Calculations on LiAgPbMnCl6 in R3, no. 146 with DFT-HSE06 yield a computed band gap of 4.4 eV.
Calculations on the (100) surface of CaScSe2 in P4/nmm (4.0 Å film) with DFT-HSE06 yield a work function of 2.5 eV.
With WC, we obtain for Ba4As in I4/m a density of states within about 0.4 eV of the Fermi level of 0.856 states/eV per atom.
Calculations on Pt substituting for Ge in beta-Ge3N4 in P63/m (1 in 12) with TASK yield a computed widest gap near the Fermi level of 0.667 eV and a computed gap between filled and empty levels of 0.667 eV.
Calculations on the (010) surface of BaHOBr in Pnma, no. 62 (4.3 Å thin film) with r²SCAN+rVV10 yield a surface energy of 0.4 J/m2.
Calculations on the Te_Cd defect in CdO in Fm-3m, no. 225 (with 12.5% tellurium) with DFT-r2SCAN yield a density of states within about 0.4 eV of the Fermi level of 0.080 states/eV per atom.
Calculations on Mg2ZrAgAuGa2 in P2/m with DFT-r2SCAN yield a volume of 19 Å³/atom.
Calculations on the (110) surface of MgNi2Sb in Fm-3m, no. 225 (10.8 Å thin film) with r²SCAN+rVV10 yield a computed band gap of 0.0 eV.
Calculations on a neutral Ga vacancy (12-fold site) in ZrMnGa5 in P4/mmm (28-atom cell, from the pure elements) with BEEF-vdW (remark: doubtful: it includes the strain energy of another functional's geometry) yield a formation energy of 0.6 eV.
Calculations on Sc3MnC3 in Cmcm, no. 63 with PET-OMat-S (machine-learned potential) (remark: without LO-TO splitting) yield a highest zone-center phonon of 822 cm-1.
Calculations on the Bi_Zn defect (site 1 of 3) in MgCdZn6S8 in P-42m, no. 111 (substituted fraction x = 1/12) with DFT-r2SCAN yield a lattice constant a of 5.521 Å, a lattice constant c of 11.22 Å, a mean distance from the doped site to its 4 nearest neighbours of 2.773 Å and a change in volume per atom of 3.705 %.
Calculations on the Fe_Ta defect (7-fold site) in Ta3B4 in Immm, no. 71 (substituted fraction x = 1/15) with SevenNet-0 (machine-learned potential) yield a substitution energy of 1.7 eV.